First-principles data

MgTiNb2 (P4/nmm), no spin by r2SCAN meta-GGA → crystallographic density D_x 5.74 g/cc, cohesive energy (E_coh) 4.66 eV/atom, Fermi-level density of states 1.132 per eV per atom
Zn2AlO2(AsO4) (P21/c) by r²SCAN+rVV10 → crystallographic density D_x 4.64 g/cc, decomposition energy ΔE_d (compound minus competing phases) 76 meV atom⁻¹, cohesive energy (E_coh) 4.70 eV/atom
tungsten silicide W9Si (P4/nmm) by r2SCAN meta-GGA → crystallographic density D_x 17.99 g/cc, decomposition energy ΔE_d (compound minus competing phases) 2 meV atom⁻¹, cohesive energy (E_coh) 7.68 eV/atom, Fermi-level density of states 0.35 per eV per atom
CuFe2O2F4 (P42/mnm) by r²SCAN+U → crystallographic density D_x 4.78 g/cc, decomposition energy ΔE_d (compound minus competing phases) 55 meV atom⁻¹
calcium hafnium oxide Ca2Hf7O16 (R-3) by r2SCAN meta-GGA → crystallographic density D_x 8.64 g/cc, decomposition energy ΔE_d (compound minus competing phases) 3 meV atom⁻¹, cohesive energy (E_coh) 7.51 eV/atom; vs expt.: density = 8.346 g/cm³ (powder)
Ca3RuCu2 intermetallic (P21/m) by r2SCAN meta-GGA → crystallographic density D_x 4.05 g/cc, decomposition energy ΔE_d (compound minus competing phases) 37 meV atom⁻¹, cohesive energy (E_coh) 3.43 eV/atom, Fermi-level density of states 0.45 per eV per atom
barium iron oxide BaFe2O3 (I41/amd) by r2SCAN meta-GGA → crystallographic density D_x 5.36 g/cc, decomposition energy ΔE_d (compound minus competing phases) 229 meV atom⁻¹, cohesive energy (E_coh) 5.11 eV/atom
LaAu3Zn5 (P4/nmm) by r2SCAN meta-GGA → crystallographic density D_x 10.77 g/cc, decomposition energy ΔE_d (compound minus competing phases) 62 meV atom⁻¹, cohesive energy (E_coh) 2.80 eV/atom, Fermi-level density of states 0.43 per eV per atom
Mg4BAsSe4 (P4/mmm) by r²SCAN+rVV10 → crystallographic density D_x 4.24 g/cc, decomposition energy ΔE_d (compound minus competing phases) 131 meV atom⁻¹, cohesive energy (E_coh) 3.82 eV/atom, Fermi-level density of states 0.04 per eV per atom
technetium oxide TcO3 (Pm-3m) by r2SCAN meta-GGA → crystallographic density D_x 4.66 g/cc, decomposition energy ΔE_d (compound minus competing phases) 12 meV atom⁻¹, cohesive energy (E_coh) 5.13 eV/atom, Fermi-level density of states 0.24 per eV per atom
NiPd6Ga intermetallic (P4/mmm) by r2SCAN meta-GGA → crystallographic density D_x 11.11 g/cc, decomposition energy ΔE_d (compound minus competing phases) 65 meV atom⁻¹, cohesive energy (E_coh) 4.21 eV/atom, Fermi-level density of states 1.04 per eV per atom
Nb3Ag5 intermetallic (P21/m) by r2SCAN meta-GGA → crystallographic density D_x 9.65 g/cc, decomposition energy ΔE_d (compound minus competing phases) 18 meV atom⁻¹, cohesive energy (E_coh) 4.19 eV/atom, Fermi-level density of states 0.69 per eV per atom